| Formula | Symmetry | Case | Functional | Remark | Result | observed |
|---|---|---|---|---|---|---|
| monoclinic Gd₂NbO₈Ta | P2 | - | r2SCAN | - | net magnetic moment μ 1.17 Bohr magnetons per atom | - |
| triclinic C₆H₅FN₂ | P1̄ | at a pressure of 4 GPa | rVV10 | doubtful | mh* (harmonic average over directions) 3.654 m_e | - |
| monoclinic SSe₃W₂ | Cm | - | rev-vdW-DF2 | - | cell volume per atom 20.0 Å3/atom | - |
| tetragonal HfNW₂ | P4/nmm | - | AM05 | - | electronic density of states near the Fermi level (within about 0.2 eV) 0.498 states/eV per atom | - |
| rhombohedral graphite (C) | R3̄m | uniaxial strain ε = -2% along [0001] | TASK | - | calculated energy band gap 0.00 eV | unstrained C (phase not stated): band gap 5.5 eV (293 K, insulating carbon) |
| rhombohedral Mn₃MoNb₂ | R3̄m | - | r2SCAN | doubtful | cell volume per atom 14.7 Å3/atom | - |
| trigonal Al₃O₂SY₉ | P3̄m1 | uniaxial strain ε = +1.5% along [0001] | r2SCAN | - | average lateral strain -0.416 % | - |
| GdCo2Ge2 | I4/mmm | - | PBEsol | - | cell volume per atom 15.4 Å3/atom | - |